Computed values

With r²SCAN, we obtain for P4O10 (space group R3) a formation energy of -2.06 eV/atom. Experimentally, P4O10 (hexagonal (H form), R3c) has a formation enthalpy of -713.2 kcal/mol (298 K).
Calculations on Co₃Al (space group P4/mmm) with r²SCAN yield a D_calc of 7.45 g/cm3, an energy relative to competing phases of 16 meV atom⁻¹, a cohesive energy per atom of 4.70 eV/atom and a N(E_F) of 0.46 per eV per atom.
With r²SCAN+rVV10, we obtain for CoRuWTe₆ (space group P2₁) (remark: the magnetic order is undecided) a site magnetic moment (max.) of 1.26 μ_B, a μ_0M_s of 0.00 T, a magnitude of the spin polarization at the Fermi level of 0.00 % and an energy of the lowest non-ferromagnetic order relative to the ferromagnetic state of 0.0 meV per magnetic atom.
With r²SCAN+U, we obtain for Zn₂Ti₂O₅ (space group Cm) a formation energy of -2.53 eV/atom.
With r²SCAN, we obtain for the (110) surface of tetragonal Mn2B (space group I4/mcm) a surface energy σ of 2.71 J m⁻².
Calculations on CaAl5P3 (space group R3m) with r²SCAN yield a D_calc of 2.25 g/cm3, an energy relative to competing phases of 160 meV atom⁻¹, a cohesive energy per atom of 3.87 eV/atom and a N(E_F) of 0.07 per eV per atom.
Calculations on CaMgCo2N2 (space group P-4m2) (double counting: following, bands: r2scan, kelvin: 600) with r²SCAN+DMFT at 600 K, paramagnetic yield an energy gap from paramagnetic DMFT of 0.0 eV, a maximum persistent local magnetic moment along one axis in the paramagnetic state (DMFT) of 0.74 μ_B and a maximum DMFT instantaneous local moment √⟨m_z²⟩ of 1.57 μ_B.
With r²SCAN, we obtain for MnIrB (space group Pmc2₁) a formation energy of -0.41 eV/atom.
With r²SCAN, we obtain for Sr₂OTe (space group I4̄2d) a formation energy of -2.35 eV/atom.
With r²SCAN+rVV10, we obtain for potassium permanganate (space group Pnma) a G-modulus of 9 GPa and an E of 24 GPa.
With r²SCAN, we obtain for Ba3Sr6La6Al6Re4O35 (space group Immm) a G-modulus of 90 GPa and an E of 229 GPa.
Calculations on V₂AsO₆ (space group C2) with r²SCAN+U yield a magnetic moment of 0.33 μ_B/atom.
With r²SCAN+rVV10, we obtain for lanthanum tantalum oxynitride (space group Ima2) a G-modulus of 95 GPa and an E of 247 GPa.
With r²SCAN, we obtain for the BaZnSb₂Te₅(001) surface (space group Cmcm) a surface energy σ of 0.28 J m⁻².
Calculations on the TiMnFeGa(100) surface (space group F4̄3m) with r²SCAN+rVV10 yield a surface energy σ of 2.15 J m⁻².
With r²SCAN+rVV10, we obtain for Ti₂SnO₅ (space group P2₁/c) a D_calc of 4.45 g/cm3, an energy relative to competing phases of 65 meV atom⁻¹ and a cohesive energy per atom of 6.28 eV/atom.
With r²SCAN, we obtain for Li₁₂La₃As₇ (space group P1) a D_calc of 4.14 g/cm3, an energy relative to competing phases of 38 meV atom⁻¹ and a cohesive energy per atom of 3.38 eV/atom.
Calculations on kamiokite (Fe₂Mo₃O₈) with r²SCAN+U yield a magnetic moment of 0.00 μ_B/atom.
With r²SCAN+rVV10, we obtain for In₂SbSe₅ (space group Pm) (without spin polarization) a D_calc of 5.57 g/cm3, a cohesive energy per atom of 3.18 eV/atom and a N(E_F) of 0.067 per eV per atom.
With r²SCAN+rVV10, we obtain for GaAsO3 (space group R-3) an average volume per atom of 13.1 Å³/atom.
With r²SCAN+rVV10, we obtain for BiSb₂Se₅ (space group Pnnm) a D_calc of 6.35 g/cm3, an energy relative to competing phases of 10 meV atom⁻¹ and a cohesive energy per atom of 3.01 eV/atom.
Calculations on FeVO4 (space group Cmcm) with HSE06 yield a calculated E_g (direct) of 3.40 eV, a D_calc of 3.96 g/cm3 and an energy relative to competing phases of 23 meV atom⁻¹. Experiment gives FeVO4 (P-1) an optical gap of 2.1 eV and a density of 3.6 g/cm³.
With r²SCAN+rVV10, we obtain for Pd₂HfTaSe₆ (space group C2/m) a formation energy of -0.86 eV/atom.
Calculations on scandium(III) selenide (space group Fddd) with r²SCAN+rVV10 yield a D_calc of 4.55 g/cm3 and a cohesive energy per atom of 5.28 eV/atom. As measured, it has a density of 4.55 g/cm³ (Sc2S3 type, orthorhombic, 298 K) and a cohesive energy of 4.91 eV per atom (heats of formation).
With r²SCAN, we obtain for θ-tantalum nitride a D_calc of 15.03 g/cm3, a cohesive energy per atom of 7.71 eV/atom and a N(E_F) of 0.027 per eV per atom. Experiment gives TaN (hexagonal, P-62m) a density of 14.1 g/cm³ (directly measured, not X-ray density) and a cohesive energy of 7.8 eV per atom (atomization enthalpy at 298 K, thermochemical cycle).
With r²SCAN, we obtain for the YCoAl₄(150) surface (space group Cmcm) (without spin polarization) a surface energy σ of 1.60 J m⁻².
With r²SCAN+U, we obtain for HgFeMoO₄ (space group I4̄m2) a site magnetic moment (max.) of 3.34 μ_B, a μ_0M_s of 0.00 T and an energy of the lowest non-ferromagnetic order relative to the ferromagnetic state of -6 meV per magnetic atom.
Calculations on Cr3SiTe3 (space group R-3m) with r²SCAN yield a magnetisation with non-collinear order allowed of 0.00 T and a stabilization energy of the lowest collinear or noncollinear state relative to the ferromagnet of 77 meV per magnetic atom.
With r²SCAN, we obtain for CaNb₁₈O₄₅ (space group C2/m) a D_calc of 4.59 g/cm3, an energy relative to competing phases of 34 meV atom⁻¹, a cohesive energy per atom of 6.72 eV/atom and a N(E_F) of 0.19 per eV per atom.
With r²SCAN, we obtain for the Cr₂FeP₃(210) surface (space group Pnma) a work function Φ of 4.50 eV.
With r²SCAN+rVV10, we obtain for silicon tetrafluoride (space group I4̄3m) a D_calc of 2.40 g/cm3, an energy relative to competing phases of -3327 meV atom⁻¹ and a cohesive energy per atom of 5.07 eV/atom. As measured, it has a density of 2.18 g/cm³.
Calculations on Th₂BeSi (space group Amm2) with r²SCAN yield a formation energy of -0.41 eV/atom.